PtSe₂Cl₆ (space group P1̄); rVV10; electron band mass 0.59 m0
Ba₂AuAs (space group R3m); DFT-PBEsol; electron band mass 0.37 m0
Lu3MoO6 (space group R-3); DFT-PBEsol; electron band mass 0.62 m0
Be₂Cd₂ZnHgS₆ (space group Cm); vdW-DF-cx+U; electron band mass 0.17 m0
KInCl₃ (space group R3); WC; electron band mass 0.58 m0
InGaS₂ (space group Pmn2₁); TM; electron band mass 0.50 m0
CsBi2F7 (space group Cmmm); SOGGA (remark: doubtful); electron band mass 0.58 m0
Ga₄Se₂TeS₃ (space group P1); DFT (r2SCAN); electron band mass 0.23 m0
LuH2I (space group R-3m); rVV10; electron band mass 1.59 m0
YLuTi2N2O4 (space group C2); DFT (r2SCAN); electron band mass 0.86 m0
Pb4CdSnTe6 (space group P-3m1); DFT (r2SCAN) (remark: doubtful); electron band mass 0.13 m0
Na4ZnSb2 (space group R-3m); DFT (r2SCAN); electron band mass 0.19 m0